DFT results

When GaBNP (space group P3m1) (at a pressure of 4 GPa) is calculated with r²SCAN, the volumetric strain is -2.205 %. When Sc$_2$InN$_3$ (space group I4/mmm) (at a pressure of 5 GPa) is calculated with r²SCAN, the volumetric strain is -2.333 %. When MgZn5O6 (space group P-3m1) (at 3 GPa) is calculated with r²SCAN, the volumetric strain is -1.530 %. When Zn2SnPbSb4 (space group I-4) (at 3 GPa) is calculated with r²SCAN, the volumetric strain is -5.652 %. We ran r²SCAN on Ge$_3$Si$_2$C (space group I$\bar{4}$m2) (at a pressure of 10 GPa) and found that its volumetric strain is -7.918 %. When ordered Cd$_{0.5}$Zn$_{0.5}$S (space group P$\bar{4}$m2) (at a pressure of 0.5 GPa) is calculated with r²SCAN, the volumetric strain is -0.717 %. When CdSiN2 (space group I-42d) (at 4 GPa) is calculated with r²SCAN, the volumetric strain is -1.970 %. We ran PBEsol on La2MgZnN (space group P4/mmm) (at 1.5 GPa) and found that its volumetric strain is -1.989 %. When B$_7$N$_4$P$_3$ (space group I$\bar{4}$m2) (at a pressure of 4.5 GPa) is calculated with r²SCAN, the volumetric strain is -1.686 %. When ordered GaP$_{0.25}$As$_{0.25}$Sb$_{0.5}$ (space group R3m) (at a pressure of 6 GPa) is calculated with r²SCAN, the volumetric strain is -7.676 %. We ran r²SCAN on GeSi$_6$C (space group R3m) (at a pressure of 10 GPa) and found that its volumetric strain is -7.956 %. When K2TlVSe4 (space group I-42m) (at 1.5 GPa) is calculated with r²SCAN, the volumetric strain is -6.462 %. We ran r²SCAN on Ga$_3$NPSb (space group P3m1) (at a pressure of 6 GPa) and found that its volumetric strain is -6.386 %. We ran HSE06+D3 on SbF$_3$ (space group Ama2) (at a pressure of 0.5 GPa) and found that its volumetric strain is -2.605 %. We ran r²SCAN on AgCd2AlTe4 (space group I-42m) (at 1.5 GPa) and found that its volumetric strain is -3.161 %. We ran r²SCAN on AgPbTeF (space group P4/nmm) (at a pressure of 1.5 GPa) and found that its volumetric strain is -2.532 %. We ran r²SCAN on NbAu$_2$ (space group P6/mmm) (at a pressure of 4 GPa) and found that its volumetric strain is -1.917 %. When ordered Mg$_{0.5}$Zn$_{0.5}$O (space group R3m) (at a pressure of 5 GPa) is calculated with r²SCAN, the volumetric strain is -3.303 %. When ordered In$_{0.5}$Al$_{0.5}$P (space group P$\bar{4}$m2) (at a pressure of 0.5 GPa) is calculated with HSE06, the volumetric strain is -0.618 %. When Sc3GaN4 (space group I4/mmm) (at 10 GPa) is calculated with r²SCAN, the volumetric strain is -4.235 %. We ran HSE06 on Cd$_2$AsI (space group I$\bar{4}$2d) (at a pressure of 2 GPa) and found that its volumetric strain is -5.610 %. When ordered Ga$_{0.4}$Sc$_{0.4}$Al$_{0.2}$N (space group R3m) (at a pressure of 6 GPa) is calculated with r²SCAN, the volumetric strain is -2.425 %. When ordered AlP$_{0.5}$As$_{0.25}$Sb$_{0.25}$ (space group R3m) (at a pressure of 2 GPa) is calculated with r²SCAN, the volumetric strain is -2.480 %. When B$_2$NP (space group P$\bar{4}$m2) (at a pressure of 4 GPa) is calculated with HSE06, the volumetric strain is -1.598 %. We ran r²SCAN on Zr$_3$N$_2$ (space group R$\bar{3}$m) (at a pressure of 4.5 GPa) and found that its volumetric strain is -2.162 %. When Al$_4$CN$_2$O (space group I$\bar{4}$2m) (at a pressure of 12 GPa) is calculated with r²SCAN, the volumetric strain is -5.532 %. We ran HSE06 on Cs$_2$Li$_4$Br$_5$Cl (space group I$\bar{4}$2m) (at a pressure of 0.5 GPa) and found that its volumetric strain is -2.578 %. When ordered Sn$_{0.5}$Ge$_{1.5}$O$_3$ (space group R3) (at a pressure of 1 GPa) is calculated with r2SCAN+rVV10, the volumetric strain is -2.973 %. We ran r2SCAN+D3(BJ) on As4Se3 (space group R-3m) (at 4.5 GPa) and found that its volumetric strain is -9.079 %. We ran r²SCAN on La$_2$Pd$_2$GeAs (space group P$\bar{6}$m2) (at a pressure of 4 GPa) and found that its volumetric strain is -3.965 %. We ran HSE06+D3 on SO$_2$ (space group P1) (at a pressure of 2 GPa) (remark: doubtful: two programs disagree under rVV10) and found that its volumetric strain is -18.05 %. When Al2PSb (space group R3m) (at 4 GPa) is calculated with r²SCAN, the volumetric strain is -5.092 %.